SiH2Cl adsorbed on Si-terminated TaSi2(10-12) precovered with 11.8 Si per nm², 1.53 nm² cell by optB88-vdW//rev-vdW-DF2 (remark: the same calculation in rev-vdW-DF2 missed its lab check on clean surfaces) -> formation energy (against SiH4(g), HCl(g) and H2(g)) -1.73 eV, change in adsorption energy from the clean surface (positive if weaker) -0.15 eV
2×1-reconstructed Ge(001), otherwise Cl-terminated, reaction AsH2C(CH3)3(g) → AsHC(CH3)3* + H* (dissociative adsorption) at the two atoms of one dimer (bare Ge and bare Ge), 2.56 nm² cell by transition-state theory on r2SCAN+rVV10 (remark: this method missed its lab check on barriers) -> log10 of the rate constant of crossing the barrier in s⁻¹ (from the adsorbed state, 300 °C) 5.1, log10 of the rate constant of crossing the barrier in s⁻¹ (from the adsorbed state, 400 °C) 6.3, log10 of the rate constant of crossing the barrier in s⁻¹ (from the adsorbed state, 500 °C) 7.1